Calculated properties

* amorphous In-Ga-Zn oxide (In:Ga:Zn = 1:3:6), Zn atom (neighbours O at 1.88, 1.92, 2.00 and 2.00 Å; nearest metal Ga at 2.81 Å; 4.59 Å from the defect) at an O vacancy (charge +1; the missing O was bonded to 2 Ga and 1 Zn; nearest metals Ga at 1.6 Å, Ga at 1.8 Å, Zn at 2.5 Å, Ga at 3.4 Å and Zn at 3.5 Å): r2SCAN meta-GGA (remark: a learned potential made the glass; this form is never the stable one in HSE06) integrated s spin density within the atom's PAW sphere 0.001 electrons, p component of the local spin magnetization in the PAW sphere 0.003 electrons, net spin of d character in the atom's projector augmented-wave sphere 0.003 electrons
* MoSi2(10-11) surface reaction SiHCl* → SiCl* + H* (hexagonal crystal structure, Si-terminated slab): harmonic transition-state theory on RPBE//rev-vdW-DF2 (remark: an earlier saddle may be higher; no saddle was found on the path) log₁₀ of the forward rate constant k_f (s⁻¹) at 200 °C 13.0, log₁₀ of the forward rate constant k_f (s⁻¹) at 300 °C 13.1, log₁₀ of the forward rate constant k_f (s⁻¹) at 400 °C 13.1, lg(k_rev/s⁻¹) at 300 °C, site-normalised, unit coverages 8.7
* C-covered RuAl(110) surface with Al/Ru termination (atomic C adlayer), surface cell area 1.01 nm²: optB88-vdW//rev-vdW-DF2 (remark: not checked against measurements) mean energy of formation per adsorbate from CH4(g) and H2(g) at 1.0 per nm² 1.30 eV, mean energy of formation per adsorbate from CH4(g) and H2(g) at 3.9 per nm² 1.24 eV, mean energy of formation per adsorbate from CH4(g) and H2(g) at 4.9 per nm² 1.51 eV, mean energy of formation per adsorbate from CH4(g) and H2(g) at 5.9 per nm² 1.71 eV, mean energy of formation per adsorbate from CH4(g) and H2(g) at 7.9 per nm² 1.94 eV, mean energy of formation per adsorbate from CH4(g) and H2(g) at 8.9 per nm² 2.10 eV
* elementary step Al(CH3CH(CH2)CH3)I* → I* + Al(CH3CH(CH2)CH3)* on the Al/Sc termination of Al3Sc(111): harmonic transition-state theory on r2SCAN+rVV10//rev-vdW-DF2 (remark: the same calculation in rev-vdW-DF2 missed its lab check on barriers) log₁₀ of the forward rate constant k_f (s⁻¹) at 200 °C 12.0, log₁₀ of the forward rate constant k_f (s⁻¹) at 300 °C 12.1, log₁₀ of the forward rate constant k_f (s⁻¹) at 400 °C 12.2, lg(k_rev/s⁻¹) at 300 °C, site-normalised, unit coverages 10.7
* carbon incorporated at one Si lattice site 2.5 Å beneath the Si-terminated (112) surface of WSi2 (tetragonal): BEEF-vdW on rescaled rev-vdW-DF2 geometries (remark: the same calculation in rev-vdW-DF2 missed its lab check on pure metals) substitution energy of C for Si (C referenced to gas-phase CH4 minus 2 H2, Si to solid Si) 3.55 eV, impurity segregation energy, E(this site) − E(same site type 4.4 Å deep) -1.10 eV
* gas-phase dissociation Rh(EtCp)2⁻ → Rh(EtCp)⁻ + EtCp: ωB97M-V//ωB97X-D3(BJ) (remark: not checked against measurements; a ground state's spin is unsure) ΔE_diss(0 K) 3.54 eV
* reduced-density amorphous SiO2, one Kr atom, at one supercell's bottleneck, ringed by 9 Si and 9 O atoms and centred 2.76 Å from the nearest atom of the empty host, with a closest Kr–O contact of 2.98 Å: PBE0-D3(BJ) on r2SCAN+rVV10 geometries (remark: not checked against measurements; the glass is a bond-switching model) gas permeation barrier, taken as the maximum insertion energy along the easiest path through the glass with respect to the free gas 0.09 eV, energy barrier for diffusion along the easiest path through the glass (highest point minus lowest-energy site) 0.38 eV
* IGZO (P2/m, monoclinic), point defect Co_Ga, Ga and Zn ordered in rows, charge +1, spin 3/2, about Cs symmetry, nucleus: O with 1 Ga at 1.93 Å, 1 Co at 1.96 Å and 2 Zn at 2.03 Å, 1.96 Å from the atom with the most spin: DD-PBE0 on HSE06 geometries (remark: the ground state is unsure) isotropic hyperfine interaction with the oxygen-17 nucleus -1.69 MHz, anisotropic ¹⁷O hyperfine coupling constant b (A∥ = a + 2b) 3.65 MHz, ¹⁷O quadrupole coupling constant -3.65 MHz, Voronoi atomic spin population ρ -0.073 electrons